{"formula": "Si-C bond breaking by HF in the water-solvated Si(OH)₃-CH₃ cluster model of a low-permittivity organosilicate", "case": "no further explicit solvent waters, etchant at 1 M, associative pathway", "xc": "LC-ωPBE-D3(BJ)/SMD//B3LYP-D4", "remark": "this method missed its lab check", "free energy of the pre-reaction complex with respect to the isolated reactants at 25 °C [kJ/mol]": 3.4, "activation free energy ΔG‡ from the isolated reactants to TS1 at 25 °C (H transfer with formation of the Si-F bond) [kJ/mol]": 100.2, "Gibbs free energy of the intermediate (adduct) relative to the separated reactants at 25 °C [kJ/mol]": 59.0, "ΔG of TS2 vs. separated reactants (Si–C cleavage + H transfer, 25 °C) [kJ/mol]": 159.8, "relative free energy of the product complex (PC) at 25 °C, with the sum of the isolated reactants set to zero [kJ/mol]": -105.8}
{"formula": "hydrolysis of the Si–F bond in Si(SiH₃)₃–F (a cluster model of halogen-etched silicon) in aqueous solution", "case": "1 extra explicit H2O, pure water, direct path, no adduct", "xc": "LC-ωPBE-D3(BJ)/SMD//B3LYP-D4", "remark": "this method missed its lab check", "free energy of the pre-reaction complex with respect to the isolated reactants at 25 °C [kJ/mol]": 18.0, "transition-state free energy at 25 °C for silicon–oxygen bond formation, silicon–fluorine bond cleavage and 2 hydrogen transfers, referenced to infinitely separated reactants [kJ/mol]": 101.9, "relative free energy of the product complex (PC) at 25 °C, with the sum of the isolated reactants set to zero [kJ/mol]": 28.4}
{"formula": "hydrolysis of the Al–O bond in the Al₂O₃ cluster model AlCl₂(H₂O)-OAl(OH)₂(H₂O) by H2O in aqueous solution", "case": "hydrolyzed in pure water, 3 more waters included explicitly", "xc": "PBE0-D3(BJ)/SMD//B3LYP-D4", "remark": "this method missed its lab check; includes the metal's uptake of water; the metal may hold too few waters; forms with a further bridge, which can be much lower, were left out", "free energy of the pre-reaction complex with respect to the isolated reactants at 25 °C [kJ/mol]": -36.2, "ΔGTS relative to the free reactants for Al–O bond scission at 25 °C [kJ/mol]": 17.6, "relative free energy of the product complex (PC) at 25 °C, with the sum of the isolated reactants set to zero [kJ/mol]": -20.1}
{"formula": "Ge-N scission by OH⁻ at an oxidized Ge nitride surface (aqueous, cluster model GeF₃-NH₂)", "case": "associative attack at 1 molar etchant, with 3 more water molecules included explicitly", "xc": "DLPNO-CCSD(T)/CBS//B3LYP-D4 plus ωB97M-V/SMD solvation", "remark": "this method missed its lab check", "free energy of the pre-reaction complex with respect to the isolated reactants at 25 °C [kJ/mol]": 27.0, "activation free energy ΔG‡ from the isolated reactants to TS1 at 25 °C (H transfer with formation of the Ge-O bond) [kJ/mol]": 38.8, "G(first intermediate, adduct) − G(separated reactants) at 25 °C [kJ/mol]": -87.6, "Gibbs free energy of the second intermediate (adduct) relative to the separated reactants at 25 °C [kJ/mol]": -46.5, "relative free energy of TS3 (2 H transfers, 25 °C, isolated reactants = 0) [kJ/mol]": -41.8, "Int3 adduct free energy vs. free reactants (25 °C) [kJ/mol]": -115.0}
{"formula": "the aqueous oxidation of the Si-As bond of SiF3-AsH2 (a cluster model of arsenic-doped silicon) by HO2⁻", "case": "3 further explicit waters, etchant at 1 mol/L, multistep oxidation", "xc": "r2SCAN-D4/SMD//B3LYP-D4", "remark": "this method missed its lab check", "free energy of the pre-reaction complex with respect to the isolated reactants at 25 °C [kJ/mol]": 23.7, "Gibbs free energy of the intermediate (adduct) relative to the separated reactants at 25 °C [kJ/mol]": -54.4, "ΔG(TS2) vs. separated reactants (As–O forming, Si–As and O–O breaking, H transfer, 25 °C) [kJ/mol]": -56.1, "relative free energy of the product complex (PC) at 25 °C, with the sum of the isolated reactants set to zero [kJ/mol]": -440.0}
{"formula": "the aqueous cleavage of the Si-Ge bond of Si(GeH3)(OH)2-GeH3 (a cluster model of SiGe) by HF", "case": "4 further explicit waters, etchant at 1 mol/L, associative path", "xc": "LC-ωPBE-D3(BJ)/SMD//B3LYP-D4", "remark": "this method missed its lab check", "free energy of the pre-reaction complex with respect to the isolated reactants at 25 °C [kJ/mol]": 23.4, "ΔG‡(TS1) relative to separated reactants (Si–F formation + 3 H transfers, 25 °C) [kJ/mol]": 56.3, "G(first intermediate, adduct) − G(separated reactants) at 25 °C [kJ/mol]": 48.5, "Gibbs free energy change ΔG on going from the separated reactants to the second TS (Si–Ge scission) at 25 °C [kJ/mol]": 69.1, "ΔG(IM2) relative to isolated reactants (bond cleaved, new group on central atom, T = 25 °C) [kJ/mol]": 59.3, "relative free energy of the product complex (PC) at 25 °C, with the sum of the isolated reactants set to zero [kJ/mol]": -81.1}
{"formula": "acid hydrolysis of the Ti–O bond in the TiO₂ cluster model Ti(OH)₃-OTi(OH)₃ by aqueous H₃O⁺", "case": "extra explicit H2O: 4, etchant: 1 mol/L, reaction type: hydrolysis", "xc": "ωB97M-V/C-PCM//B3LYP-D4", "remark": "this method missed its lab check; includes the metal's uptake of water; the metal may hold too few waters; forms with a further bridge, which can be much lower, were left out", "free energy of the pre-reaction complex with respect to the isolated reactants at 25 °C [kJ/mol]": -45.4, "ΔGTS relative to the free reactants for Ti–O bond scission at 25 °C [kJ/mol]": 15.6, "relative free energy of the product complex (PC) at 25 °C, with the sum of the isolated reactants set to zero [kJ/mol]": -14.3}
{"formula": "acetic-acid cleavage of the Si–N bond in Si(NHSiH₃)₂F–NHSiH₃ (Si3N4 cluster model) in aqueous solution", "case": "associative attack at 1 molar etchant, with 3 more water molecules included explicitly", "xc": "r2SCAN-D4/SMD//B3LYP-D4", "remark": "this method missed its lab check", "free energy of the pre-reaction complex with respect to the isolated reactants at 25 °C [kJ/mol]": 24.1, "relative Gibbs energy of TS1 (Si-O formation, 25 °C, separated reactants taken as zero) [kJ/mol]": 50.8, "Gibbs free energy of the intermediate (adduct) relative to the separated reactants at 25 °C [kJ/mol]": 24.4, "Gibbs free energy change ΔG on going from the separated reactants to the second TS (Si–N scission) at 25 °C [kJ/mol]": 42.9, "relative free energy of the product complex (PC) at 25 °C, with the sum of the isolated reactants set to zero [kJ/mol]": -13.1}
{"formula": "wet-etch step in which HF and H₃O⁺ in water jointly break the Ga-O bond of the Ga₂O₃ cluster model GaCl₂(H₂O)-OGa(OH)₂(H₂O)", "case": "1 M pre-complexed etchant, +3 explicit H2O, new metal-ligand bond forms first", "xc": "PBE0-D3(BJ)/SMD//B3LYP-D4", "remark": "this method missed its lab check; includes the metal's uptake of water; the metal may hold too few waters; forms with a further bridge, which can be much lower, were left out", "free energy of the pre-reaction complex with respect to the isolated reactants at 25 °C [kJ/mol]": -37.8, "relative Gibbs energy of TS1 (Ga-F formation, 25 °C, separated reactants taken as zero) [kJ/mol]": -12.2, "Gibbs energy with respect to the infinitely separated reactants of the intermediate with the bond intact and a new group other than water coordinated to the metal at 25 °C [kJ/mol]": -31.4, "relative free energy of the product complex (PC) at 25 °C, with the sum of the isolated reactants set to zero [kJ/mol]": -25.3}
{"formula": "Si-N bond-breaking reaction in wet etching of silicon nitride by aqueous H₃PO₄ plus H₃O⁺ (cluster model Si(NH₂)₂F-NHSiH₃)", "case": "associative reaction path, 1 M etchant as a preformed complex, 3 added explicit waters", "xc": "ωB97M-V/C-PCM//B3LYP-D4", "remark": "this method missed its lab check", "free energy of the pre-reaction complex with respect to the isolated reactants at 25 °C [kJ/mol]": -9.5, "G(first intermediate, adduct) − G(separated reactants) at 25 °C [kJ/mol]": -37.8, "TS2 free energy vs. free reactants (3 H transfers, 25 °C) [kJ/mol]": -19.3, "Gibbs free energy of the second intermediate (adduct) relative to the separated reactants at 25 °C [kJ/mol]": -75.9, "Gibbs energy ΔG of transition state 3 (silicon–oxygen bond formation) at 25 °C with respect to the reactants at infinite separation [kJ/mol]": -25.7, "Int3 adduct free energy vs. free reactants (25 °C) [kJ/mol]": -78.2}
{"formula": "aqueous Ga-O scission with OH⁻ as the etching species (GaCl₂(H₂O)-OGa(OH)₂(H₂O) cluster for Ga₂O₃)", "case": "extra explicit H2O: 3, etchant: 1 mol/L, reaction type: hydrolysis", "xc": "ωB97M-V/C-PCM//B3LYP-D4", "remark": "this method missed its lab check; includes the metal's uptake of water; the metal may hold too few waters; forms with a further bridge, which can be much lower, were left out", "free energy of the pre-reaction complex with respect to the isolated reactants at 25 °C [kJ/mol]": -88.3, "ΔGTS relative to the free reactants for Ga–O bond scission at 25 °C [kJ/mol]": -64.4, "relative free energy of the product complex (PC) at 25 °C, with the sum of the isolated reactants set to zero [kJ/mol]": -76.0}
{"formula": "the aqueous cleavage of the Si-N bond of Si(NH2)3-NH2 (a cluster model of silicon nitride) by F⁻", "case": "4 further explicit waters, etchant at 1 mol/L, associative path", "xc": "PBE0-D3(BJ)/SMD//B3LYP-D4", "remark": "this method missed its lab check", "free energy of the pre-reaction complex with respect to the isolated reactants at 25 °C [kJ/mol]": 15.2, "relative Gibbs energy of TS1 (Si-F formation, 25 °C, separated reactants taken as zero) [kJ/mol]": 55.2, "G(first intermediate, adduct) − G(separated reactants) at 25 °C [kJ/mol]": 37.8, "ΔG(separated reactants → TS2) at 25 °C (H transfer) [kJ/mol]": 36.9, "Gibbs free energy of the second intermediate (adduct) relative to the separated reactants at 25 °C [kJ/mol]": 23.9, "Int3 adduct free energy vs. free reactants (25 °C) [kJ/mol]": 24.6}
{"formula": "the aqueous cleavage of the Si-O bond of Si-OH at a corner of the cube Si8O12, whose other corners bear H (a cluster model of SiO2) by water (helped by H3PO4)", "case": "3 further explicit waters, etchant at 1 mol/L, associative path", "xc": "r2SCAN-D4/SMD//B3LYP-D4", "remark": "this method missed its lab check", "free energy of the pre-reaction complex with respect to the isolated reactants at 25 °C [kJ/mol]": 8.4, "ΔG‡(TS1) relative to separated reactants (Si–O formation + 2 H transfers, 25 °C) [kJ/mol]": 72.7, "Gibbs free energy change ΔG on going from the separated reactants to the second TS (Si–O scission) at 25 °C [kJ/mol]": 68.4, "relative free energy of the product complex (PC) at 25 °C, with the sum of the isolated reactants set to zero [kJ/mol]": 13.4}
{"formula": "the aqueous cleavage of the Ge-Ge bond of Ge(GeH3)(OH)2-GeH3 (a cluster model of germanium) by F⁻", "case": "no further explicit waters, etchant at 1 mol/L, associative path", "xc": "r2SCAN-D4/SMD//B3LYP-D4", "remark": "this method missed its lab check; with so few waters the separated reactants lie too high, so the etchant seems too reactive", "free energy of the pre-reaction complex with respect to the isolated reactants at 25 °C [kJ/mol]": -32.7, "relative Gibbs energy of TS1 (Ge-F formation, 25 °C, separated reactants taken as zero) [kJ/mol]": -18.0, "G(first intermediate, adduct) − G(separated reactants) at 25 °C [kJ/mol]": -34.4, "Gibbs free energy ΔG at 25 °C of the second transition state, in which the Ge–Ge bond breaks, referenced to infinitely separated reactants [kJ/mol]": 13.4, "ΔG(IM2) relative to isolated reactants (bond cleaved, new group on central atom, T = 25 °C) [kJ/mol]": 6.2, "Gibbs free energy change at 25 °C from the isolated reactants to the third transition state (transfer of hydrogen) [kJ/mol]": 22.7}
{"formula": "acid hydrolysis of the Ge–Si bond in the SiGe cluster model Ge(SiH₃)₂(OH)-SiH₃ by aqueous H₃O⁺", "case": "microsolvated by 3 additional H2O, c(etchant) = 1 mol/L, direct path without an adduct", "xc": "ωB97M-V/SMD//B3LYP-D4", "remark": "this method missed its lab check; probably too high, as the hydronium must stay beside the bond", "free energy of the pre-reaction complex with respect to the isolated reactants at 25 °C [kJ/mol]": 20.3, "Gibbs free energy of the transition state (Ge–O formation, Ge–Si cleavage and H transfer) relative to the separated reactants at 25 °C [kJ/mol]": 181.1, "relative free energy of the product complex (PC) at 25 °C, with the sum of the isolated reactants set to zero [kJ/mol]": 11.5}
{"formula": "the aqueous cleavage of the Ge-H bond of GeH2(GeH3)-H (a cluster model of germanium) by F⁻ with NH4⁺", "case": "3 further explicit waters, etchant at 1 mol/L, its parts already together, direct path with no adduct", "xc": "LC-ωPBE-D3(BJ)/SMD//B3LYP-D4", "remark": "this method missed its lab check", "free energy of the pre-reaction complex with respect to the isolated reactants at 25 °C [kJ/mol]": 27.6, "free energy barrier measured from the isolated reactants at 25 °C for forming Ge–F and breaking Ge–H with H transfer [kJ/mol]": 153.0, "relative free energy of the product complex (PC) at 25 °C, with the sum of the isolated reactants set to zero [kJ/mol]": 50.4}
{"formula": "H₃O⁺-promoted hydrolysis of the Si–N bond of the Si3N4 model cluster Si(OH)₃-NHSiH₃ in water", "case": "cluster-continuum, 1 added explicit waters, etchant at 1 M, addition–elimination via an adduct", "xc": "ωB97M-V/SMD//B3LYP-D4", "remark": "this method missed its lab check; with so few waters the separated reactants lie too high, so the etchant seems too reactive", "free energy of the pre-reaction complex with respect to the isolated reactants at 25 °C [kJ/mol]": 9.5, "relative Gibbs energy of TS1 (Si-O formation, 25 °C, separated reactants taken as zero) [kJ/mol]": 15.3, "Gibbs free energy of the intermediate (adduct) relative to the separated reactants at 25 °C [kJ/mol]": 9.1, "ΔG‡ of the second TS (Si–N scission with H transfer, 25 °C) measured from the separated reactants [kJ/mol]": 23.8, "relative free energy of the product complex (PC) at 25 °C, with the sum of the isolated reactants set to zero [kJ/mol]": -49.8}
{"formula": "H₂O₂/HCl oxidation of the Si-H bond in the SiGe cluster model SiH(GeH₃)₂-H, in water", "case": "+3 explicit H2O, [preassociated etchant] = 1 M, one-step oxidation", "xc": "ωB97M-V/SMD//B3LYP-D4", "remark": "this method missed its lab check", "free energy of the pre-reaction complex with respect to the isolated reactants at 25 °C [kJ/mol]": 32.7, "relative free energy of the product complex (PC) at 25 °C, with the sum of the isolated reactants set to zero [kJ/mol]": -402.0}
{"formula": "the aqueous cleavage of the W-N bond of WO2(OH)-NHWO2OH (a cluster model of the oxidised surface of a nitride of W) by OH⁻", "case": "3 further explicit waters, etchant at 1 mol/L, hydrolysis", "xc": "LC-ωPBE-D3(BJ)/SMD//B3LYP-D4", "remark": "this method missed its lab check; includes the metal's uptake of water; the metal may hold too few waters; forms with a further bridge, which can be much lower, were left out", "free energy of the pre-reaction complex with respect to the isolated reactants at 25 °C [kJ/mol]": -117.4, "ΔGTS relative to the free reactants for W–N bond scission at 25 °C [kJ/mol]": -103.2, "relative free energy of the product complex (PC) at 25 °C, with the sum of the isolated reactants set to zero [kJ/mol]": -183.0}
{"formula": "breaking of the Si-O bond in Si(C(CH₃)₃)(OH)₂-OSiH₃ by HF₂⁻ in water (a low-k film or silane monolayer modelled as a cluster)", "case": "associative attack at 1 molar etchant, with 3 more water molecules included explicitly", "xc": "r2SCAN-D4/SMD//B3LYP-D4", "remark": "this method missed its lab check", "free energy of the pre-reaction complex with respect to the isolated reactants at 25 °C [kJ/mol]": 7.6, "relative Gibbs energy of TS1 (Si-F formation, 25 °C, separated reactants taken as zero) [kJ/mol]": 66.1, "Gibbs free energy of the intermediate (adduct) relative to the separated reactants at 25 °C [kJ/mol]": 51.1, "ΔG‡ of the second TS (Si–O scission with H transfer, 25 °C) measured from the separated reactants [kJ/mol]": 54.7, "relative free energy of the product complex (PC) at 25 °C, with the sum of the isolated reactants set to zero [kJ/mol]": -2.5}
{"formula": "Ge-Ge bond cleavage in Ge(GeH₃)₂(OH)-GeH₃ (a cluster model of germanium) by NH₂O⁻ in aqueous solution", "case": "associative attack at 1 molar etchant, with 3 more water molecules included explicitly", "xc": "ωB97M-V/C-PCM//B3LYP-D4", "remark": "this method missed its lab check", "free energy of the pre-reaction complex with respect to the isolated reactants at 25 °C [kJ/mol]": -4.5, "activation free energy ΔG‡ from the isolated reactants to TS1 at 25 °C (H transfer with formation of the Ge-O bond) [kJ/mol]": 18.0, "G(first intermediate, adduct) − G(separated reactants) at 25 °C [kJ/mol]": 9.2, "ΔG(IM2) relative to isolated reactants (bond cleaved, new group on central atom, T = 25 °C) [kJ/mol]": 40.0, "Gibbs free energy change at 25 °C from the isolated reactants to the third transition state (transfer of hydrogen) [kJ/mol]": 65.7, "relative free energy of the product complex (PC) at 25 °C, with the sum of the isolated reactants set to zero [kJ/mol]": 6.1}
{"formula": "Ge–Ge bond cleavage in Ge(GeH₃)₂(OH)-GeH₃ (Ge cluster model) by H2O, assisted by H₃PO₄, in aqueous solution", "case": "microsolvated by 3 additional H2O, c(etchant) = 1 mol/L, direct path without an adduct", "xc": "PBE0-D3(BJ)/SMD//B3LYP-D4", "remark": "this method missed its lab check", "free energy of the pre-reaction complex with respect to the isolated reactants at 25 °C [kJ/mol]": 16.8, "ΔG‡(TS1) vs. separated reactants, Ge-O forms, Ge-Ge breaks, 2 H transfers, 25 °C [kJ/mol]": 141.3, "free energy at 25 °C of the bond-cleaved intermediate with a new group on the centre, relative to the isolated reactants [kJ/mol]": 133.3, "relative free energy of the product complex (PC) at 25 °C, with the sum of the isolated reactants set to zero [kJ/mol]": 21.6}
{"formula": "aqueous cleavage of the Si-N bond of Si(OSi(OH)3)(OH)2-NHSiH3 (a cluster model of nitride with silica on it) by HF with H3PO4", "case": "associative reaction path, 1 M etchant as a preformed complex, 3 added explicit waters", "xc": "r2SCAN-D4/SMD//B3LYP-D4", "remark": "this method missed its lab check", "free energy of the pre-reaction complex with respect to the isolated reactants at 25 °C [kJ/mol]": 1.7, "relative Gibbs energy of TS1 (Si-F formation, 25 °C, separated reactants taken as zero) [kJ/mol]": 13.1, "Gibbs free energy of the intermediate (adduct) relative to the separated reactants at 25 °C [kJ/mol]": -24.6, "Gibbs free energy change ΔG on going from the separated reactants to the second TS (Si–N scission) at 25 °C [kJ/mol]": -18.9, "relative free energy of the product complex (PC) at 25 °C, with the sum of the isolated reactants set to zero [kJ/mol]": -69.8}
{"formula": "oxidation of Si(OSiH₃)₂(SiH₃)-H at its Si-H bond by the ClO⁻ anion in aqueous solution (Si native oxide cluster model)", "case": "3 additional explicit water molecules, 1 M etchant, stepwise oxidation", "xc": "r2SCAN-D4/SMD//B3LYP-D4", "remark": "this method missed its lab check", "free energy of the pre-reaction complex with respect to the isolated reactants at 25 °C [kJ/mol]": 33.8, "Gibbs free energy of the intermediate (adduct) relative to the separated reactants at 25 °C [kJ/mol]": 11.2, "second-transition-state Gibbs free energy relative to the reactant asymptote, H-O forms, Si-H breaks and O-Cl breaks, 25 °C [kJ/mol]": 31.3, "relative free energy of the product complex (PC) at 25 °C, with the sum of the isolated reactants set to zero [kJ/mol]": -407.3}
{"formula": "scission by HF(aq) with H₃PO₄(aq) of the Si–N bond in the Si(OH)F₂-NHSiH₃ cluster model of SiN_x", "case": "associative reaction path, 1 M etchant as a preformed complex, 3 added explicit waters", "xc": "PBE0-D3(BJ)/SMD//B3LYP-D4", "remark": "this method missed its lab check", "free energy of the pre-reaction complex with respect to the isolated reactants at 25 °C [kJ/mol]": 20.4, "relative Gibbs energy of TS1 (Si-F formation, 25 °C, separated reactants taken as zero) [kJ/mol]": 37.7, "G(first intermediate, adduct) − G(separated reactants) at 25 °C [kJ/mol]": 1.3, "ΔG(separated reactants → TS2) at 25 °C (H transfer) [kJ/mol]": 7.5, "Gibbs free energy of the second intermediate (adduct) relative to the separated reactants at 25 °C [kJ/mol]": -20.2, "relative free energy of the product complex (PC) at 25 °C, with the sum of the isolated reactants set to zero [kJ/mol]": -46.0}
{"formula": "Si-N bond scission by aqueous HF in Si(OH)₃-NH₂ (a model cluster for Si3N4)", "case": "cluster-continuum, 1 added explicit waters, etchant at 1 M, addition–elimination via an adduct", "xc": "r2SCAN-D4/SMD//B3LYP-D4", "remark": "this method missed its lab check", "free energy of the pre-reaction complex with respect to the isolated reactants at 25 °C [kJ/mol]": -3.3, "relative Gibbs energy of TS1 (Si-F formation, 25 °C, separated reactants taken as zero) [kJ/mol]": 19.2, "Gibbs free energy of the intermediate (adduct) relative to the separated reactants at 25 °C [kJ/mol]": -57.3, "Gibbs free energy change ΔG on going from the separated reactants to the second TS (Si–N scission) at 25 °C [kJ/mol]": -39.9, "relative free energy of the product complex (PC) at 25 °C, with the sum of the isolated reactants set to zero [kJ/mol]": -61.7}
{"formula": "the aqueous oxidation of the Si-Si bond of SiF3-SiF3 (a cluster model of silicon) by HO2⁻", "case": "3 further explicit waters, etchant at 1 mol/L, multistep oxidation", "xc": "r2SCAN-D4/SMD//B3LYP-D4", "remark": "this method missed its lab check", "free energy of the pre-reaction complex with respect to the isolated reactants at 25 °C [kJ/mol]": 16.9, "relative Gibbs energy of TS1 (Si-O formation, 25 °C, separated reactants taken as zero) [kJ/mol]": 20.1, "G(first intermediate, adduct) − G(separated reactants) at 25 °C [kJ/mol]": -100.0, "ΔG_TS2 relative to the free reactants (Si-O bond forming, T = 25 °C) [kJ/mol]": -87.9, "Gibbs free energy of the second intermediate (adduct) relative to the separated reactants at 25 °C [kJ/mol]": -93.3, "Gibbs energy of the third transition state relative to the separated reactants (Si-O forms, Si-Si breaks, O-O breaks and 3 H transfers, 25 °C) [kJ/mol]": -103.9}
{"formula": "hydrolysis of the Ge–Si bond in the SiGe cluster model GeH₂(SiH₃)-SiH₃ by H2O in aqueous solution", "case": "in neat water with 2 additional explicit waters, direct route without adduct formation", "xc": "PBE0-D3(BJ)/SMD//B3LYP-D4", "remark": "this method missed its lab check", "free energy of the pre-reaction complex with respect to the isolated reactants at 25 °C [kJ/mol]": 21.9, "Gibbs free energy of the transition state (Ge–O formation, Ge–Si cleavage and H transfer) relative to the separated reactants at 25 °C [kJ/mol]": 201.6, "relative free energy of the product complex (PC) at 25 °C, with the sum of the isolated reactants set to zero [kJ/mol]": 45.4}
{"formula": "the aqueous cleavage of the Si-O bond of SiF3-OSiH3 (a cluster model of SiO2) by water", "case": "4 further explicit waters, in pure water, associative path", "xc": "r2SCAN-D4/SMD//B3LYP-D4", "remark": "this method missed its lab check", "free energy of the pre-reaction complex with respect to the isolated reactants at 25 °C [kJ/mol]": 23.3, "relative Gibbs energy of TS1 (Si-O formation, 25 °C, separated reactants taken as zero) [kJ/mol]": 29.0, "G(first intermediate, adduct) − G(separated reactants) at 25 °C [kJ/mol]": 2.3, "Gibbs free energy of the second intermediate (adduct) relative to the separated reactants at 25 °C [kJ/mol]": -2.9, "G_rel of the 3rd TS (Si–O bond scission with H transfer, T = 25 °C, zero at isolated reactants) [kJ/mol]": 27.5, "relative free energy of the product complex (PC) at 25 °C, with the sum of the isolated reactants set to zero [kJ/mol]": 8.6}
{"formula": "cleavage of the Si–O bond by aqueous F⁻ in the Si(OH)₂F-OSi(OH)₃ cluster model of SiO₂", "case": "associative attack at 1 molar etchant, with 2 more water molecules included explicitly", "xc": "DLPNO-CCSD(T)/CBS//B3LYP-D4 plus ωB97M-V/SMD solvation", "remark": "this method missed its lab check", "free energy of the pre-reaction complex with respect to the isolated reactants at 25 °C [kJ/mol]": -17.9, "relative Gibbs energy of TS1 (Si-F formation, 25 °C, separated reactants taken as zero) [kJ/mol]": -1.4, "Gibbs free energy of the intermediate (adduct) relative to the separated reactants at 25 °C [kJ/mol]": -25.1, "Gibbs free energy change ΔG on going from the separated reactants to the second TS (Si–O scission) at 25 °C [kJ/mol]": 36.4, "relative free energy of the product complex (PC) at 25 °C, with the sum of the isolated reactants set to zero [kJ/mol]": -18.5}
{"formula": "oxidation of the Si-Si bond in the SiGeSn cluster model Si(SiH₃)(SnH₃)(OH)-SiH₃ by aqueous H₂O₂", "case": "3 additional explicit water molecules, 1 M etchant, stepwise oxidation", "xc": "r2SCAN-D4/SMD//B3LYP-D4", "remark": "this method missed its lab check", "free energy of the pre-reaction complex with respect to the isolated reactants at 25 °C [kJ/mol]": 17.0, "activation free energy ΔG‡ from the isolated reactants to TS1 at 25 °C (H transfer with formation of the Si-O bond) [kJ/mol]": 50.7, "Gibbs free energy of the intermediate (adduct) relative to the separated reactants at 25 °C [kJ/mol]": 52.1, "relative Gibbs energy of TS2 at 25 °C (forming Si–O, breaking Si–Si and O–O, 2 H transfers, separated reactants = 0) [kJ/mol]": 58.4, "relative free energy of the product complex (PC) at 25 °C, with the sum of the isolated reactants set to zero [kJ/mol]": -490.2}
{"formula": "the aqueous oxidation of the Si-Ge bond of SiH2(OH)-GeH3 (a cluster model of SiGe) by H2O2 with HCl", "case": "3 further explicit waters, etchant at 1 mol/L, its parts already together, multistep oxidation", "xc": "LC-ωPBE-D3(BJ)/SMD//B3LYP-D4", "remark": "this method missed its lab check", "free energy of the pre-reaction complex with respect to the isolated reactants at 25 °C [kJ/mol]": 18.6, "ΔG‡(TS1) relative to separated reactants (Si–O formation + 2 H transfers, 25 °C) [kJ/mol]": 44.5, "Gibbs free energy of the intermediate (adduct) relative to the separated reactants at 25 °C [kJ/mol]": 36.9, "ΔG(TS2) vs. separated reactants, Ge–O bond forming, Si–Ge and O–O bonds breaking, 2 H transfers, T = 25 °C [kJ/mol]": 104.4, "relative free energy of the product complex (PC) at 25 °C, with the sum of the isolated reactants set to zero [kJ/mol]": -448.1}